Computed values

formula	symmetry	theory	remark	most negative phonon frequency [cm-1]
Ca₃Mn₂V₃O₁₂	Ia3̄d, No. 230	r2SCAN+U	has imaginary modes	-449